DFT results

1. GaN, gallium-site strontium, charge -1, no free-carrier scattering, averaged over directions: PBEsol (partly with r2SCAN force constants) + T-matrix and Boltzmann transport (remark: the same calculation in r2SCAN missed its lab check on dopants that give free carriers; the defect's scattering is probably a little low; from a small supercell, whose images affect the defect strongly) lattice thermal conductivity κL (300 K, 1e17 defects/cm³) 224 W/m-K, κph (T = 300 K, n_def = 1 × 10¹⁸ cm⁻³) 217 W/m-K, κph (T = 300 K, n_def = 1 × 10¹⁹ cm⁻³) 180 W/m-K, lattice thermal conductivity κL (300 K, 1e20 defects/cm³) 95.6 W/m-K, lattice thermal conductivity (LTC) with 1 × 10^21 defects/cm^3 at T = 300 K 30.8 W/m-K
2. gas-phase dissociative electron attachment e⁻ + NEtMe2 → CH2NMe2⁻ + CH3, parent molecule: ethyldimethylamine: CCSD(T)//ωB97X-D3(BJ) (remark: not checked against measurements) thermochemical threshold Eth(0 K) 3.64 eV
3. Mo (space group Im-3m), Nb on Mo's site at the 1/2⟨111⟩ screw dislocation, Burgers vector 1/2⟨111⟩, line along ⟨111⟩, one defect per 8.1 Å of line: r2SCAN on PBEsol geometries (remark: this method missed its lab check in other metals; only the best place tried, as it's hardly bound or is repelled) dislocation binding energy Eb (Eb > 0 means attraction) 0.03 eV
4. hydroxylated monoclinic HfO2(-111), with 2.3 terminal OH and 2.3 bridging OH per nm², band of the symmetric C-H stretch of CH3 bonded to Si (3 modes per cell) at the reacting site after the step O-H* + SiMe3Cl → O-SiMe3* + HCl, 1.3 nm² cell: rev-vdW-DF2 (remark: the product may have lower forms) average length of the bonds undergoing the stretching vibration 1.104 Å
5. TiO2 (anatase, 8 f.u.) with 1 of the Ti sites occupied by Ba and 1 of the O sites vacant, lowest arrangement found, stress-free, space group P1, the ideal anatase cell's axes a ≤ b: DFT (PBEsol) (remark: not checked against measurements; the anatase cell is probably only metastable; the anatase cell is partly reconstructed; an anion lies between two sites, so this means little; functionals give different space groups; the cell is polar, so this may be a frozen ferroelectric's response; includes local shifts around the defects) ionic contribution to the polarization based on formal charges 43.1 μC/cm2
6. O vacancy with two H inside, in amorphous InGaO (cation ratio In:Ga = 1:2), mean over sites: HSE06 (relaxed in HSE06) + transition-state theory with r2SCAN prefactors (remark: a learned potential made the glass; not checked against measurements) base-10 logarithm of the transition-state-theory rate (per second) of the lowest-barrier H hop between metal neighbors, q = 0, 100 °C 1.4, base-10 logarithm of the transition-state-theory rate (per second) of the lowest-barrier H hop between metal neighbors, q = 0, 250 °C 4.8, base-10 logarithm of the transition-state-theory rate (per second) of the lowest-barrier H hop between metal neighbors, q = 0, 400 °C 6.7
7. amorphous SiO2 surface with an OH density of 4.1 nm⁻², reaction O-H* + HfCp2Cl2 → O-Hf(C5H5)Cl2* + CpH (HfCp2Cl2 = dichlorobis(cyclopentadienyl)hafnium) at a full inhibitor layer of (dimethylamino)trimethylsilane (bound by SiMe3(NMe2) + H* → SiC3H9* + C2H7N; 2.8 per nm²), 1.45 nm² cell: rev-vdW-DF2//r2SCAN+rVV10 (remark: not checked against measurements; one patch of a glass that a learned potential made; the slab has a lower form) ΔE_rxn (separated reactants → separated products) 0.92 eV
8. Zr2Ni2In (space group P4/mbm), r2SCAN structure: r2SCAN with spin–orbit coupling mean Fermi velocity vF 4.04 ×10⁵ m/s
9. dissociative electron ionisation of isolated Li(O2CH) (products: Li⁺, O2CH, 2 e⁻): ωB97M-V//ωB97X-D3(BJ) (remark: not checked against measurements) thermochemical threshold Eth(0 K) 10.75 eV
10. clean C54-TiSi2(001), MoO2Cl2 adsorbed on a full inhibitor layer of acetic acid (bound by AcOH → C2H3O2* + H*; 3.2 per nm²), 1.57 nm² cell: optB88-vdW//r2SCAN+rVV10 (remark: not checked against measurements; the slab has a lower form) molecular adsorption energy (negative if bound) -1.97 eV
11. cubic MgCu2 (space group #227), averaged over orientations, single crystal with fully diffuse surfaces: r2SCAN + a Boltzmann size-effect model (remark: not checked against measurements; its bulk resistivity comes from a calculation that missed its lab check) electrical resistivity as a 5 nm thin film at 295 K 12.0 μΩ-cm, electrical resistivity as a 10 nm thin film at 295 K 8.43 μΩ-cm, electrical resistivity as a 20 nm thin film at 295 K 6.47 μΩ-cm, electrical resistivity as a 50 nm thin film at 295 K 5.23 μΩ-cm
12. gaseous Sc(OAc)3: PBE0-D3(BJ) dipole moment 0.17 D, HOMO eigenvalue -8.57 eV, calculated energy difference between the LUMO and the HOMO 7.72 eV, ZPVE 404.9 kJ/mol, S°_298 548 J/(mol K), harmonic frequency of the mode with the highest IR intensity 1524 cm⁻¹
13. isolated Br⁰–Sb⁰ atom pair, lowest electronic state found, positive if the Sb end is positive: scalar-relativistic r2SCAN dipole moment function μ(R) at R = 1.3 Å -2.60 D, dipole moment function μ(R) at R = 1.4 Å -2.59 D, dipole moment function μ(R) at R = 1.5 Å -2.47 D, dipole moment function μ(R) at R = 1.6 Å -2.26 D, dipole moment function μ(R) at R = 1.8 Å -1.61 D, dipole moment function μ(R) at R = 2 Å -0.75 D
14. gas-phase reaction CoCp(CO)2 + SiH(NH2)3 → CoH(CO)2 + Si(NH2)3(cyclo[CHCHCHCHCH]), second reactant: a molecular model of a hydride on nitride; surface modeled: silicon nitride: transition-state theory with Eckart tunneling on ωB97M-V//ωB97X-D3(BJ) (remark: not checked against measurements; another of the model's groups binds in the highest saddle, which may lie too low; needs a change of spin, so may be far slower) log₁₀ k∞ at 100 °C (triplet PES, k∞ in cm³ molec⁻¹ s⁻¹) -32.0, log₁₀ k∞ at 200 °C (triplet PES, k∞ in cm³ molec⁻¹ s⁻¹) -28.3, log₁₀ k∞ at 300 °C (triplet PES, k∞ in cm³ molec⁻¹ s⁻¹) -26.0, log₁₀ k∞ at 400 °C (triplet PES, k∞ in cm³ molec⁻¹ s⁻¹) -24.4
15. amorphous In2O3, O atom (neighbours In at 2.04 Å (which has 5 O), In at 2.07 Å (5 O), In at 2.16 Å (5 O); 2.89 Å from the defect) at an O vacancy (charge 0; the missing O was bonded to 4 In; nearest metals In at 1.6 Å, In at 2.1 Å, In at 2.1 Å and In at 2.7 Å): LAK with a full core hole on r2SCAN geometries (remark: such values missed their lab check; a learned potential made the glass; it may ionize in a larger cell) defect-induced shift of the same atom's O K-edge onset -0.31 eV, centre-of-gravity shift of the O K-edge absorption spectrum with respect to the same atom in the defect-free cell 0.11 eV
16. orthorhombic ScPt2Si (space group #63), r2SCAN structure, axes a < c < b: PBEsol + Boltzmann transport with a constant relaxation time (remark: the same calculation in r2SCAN missed its lab check on Hall coefficients for a constant mean free path; a component's sign depends on the scattering that is assumed; so anisotropic that a polycrystal's value can lie far from the mean) weak-field ordinary Hall coefficient at 295 K with the magnetic field along the a axis -2.87 ×10⁻¹⁰ m³/C, initial slope dρ_H/dB of the ordinary Hall resistivity for B ∥ b at 295 K (negative if electron-like) 2.11 ×10⁻¹⁰ m³/C, low-field ordinary Hall coeff. (295 K, B ∥ c, n-type negative) 2.59 ×10⁻¹⁰ m³/C, direction-averaged initial slope dρ_H/dB of the ordinary Hall resistivity at 295 K (negative if electron-like) 0.608 ×10⁻¹⁰ m³/C